First-principles data

With r²SCAN, we obtain for Ni4Co3Si4 in P3m1, no. 156 (constrained to the Co3Ni4Ge4 lattice) a mean density of states in a window of roughly ±0.4 eV centred on EF of 0.818 states/eV per atom.